Simulation summary

CuGe3SSe3 in R3m / PBE / DOS near EF (about ±0.2 eV): 0.450 states/eV per atom
CoCuNi2 in C2/m / PBE / DOS near EF (about ±0.2 eV): 1.026 states/eV per atom / mean carrier speed at the Fermi energy: 2.684 10⁵ m/s / electron spin polarization in an energy window around EF: -66.63 % / largest atomic spin magnetic moment: 1.704 Bohr magnetons
ordered NbMoS2.5Se1.5, freestanding sheet, strained +1% along both in-plane axes / LDA / DOS near EF (about ±0.2 eV): 0.550 states/eV per atom
As2BIn in P-4m2 / PBE+D3(BJ) (remark: doubtful) / DOS near EF (about ±0.2 eV): 0.046 states/eV per atom